DFT results

With PBEsol, we obtain for a 2D sheet of lead(II) oxide (+1.5% uniaxial strain in its plane, at right angles to a shortest lattice vector) an E_strain of -0.063 meV per atom and a uniaxial stress as force per unit width (positive for tension) of -0.041 N/m.
With PBE, we obtain for Co1 Cu1 Te4 in No. 14 (remark: doubtful: it includes the strain energy of another functional's geometry) an E_f of -0.10 eV per atom.
Calculations on MgCu2-type lanthanum dialuminide with PBEsol yield a density of states within about 0.2 eV of the Fermi energy of 0.629 states/eV per atom.
Calculations on Cd1 O7 V2 Zn1 in No. 12 (C2 order with 67% unlike pairs) with PBEsol yield an E_f of -2.04 eV per atom.
Calculations on O4 Ti1 W1 in No. 65 (+0.75% biaxial strain in the (001) plane) with PBEsol yield a calculated bandgap energy of 0.00 eV.
Calculations on In1 N3 Sc1 Y1 in No. 156 with PET-OMat-S (machine-learned potential) (remark: without LO-TO splitting) yield an ω_max(Γ) of 574 cm-1.
With LDA, we obtain for GdBi in Fm-3m a magnetization M of 3.52 Bohr magnetons per atom.
Calculations on Ni1 O9 P3 Rb1 in No. 188 with PBE+U yield a length of lattice vector a of 6.776 angstrom and a c of 9.914 angstrom.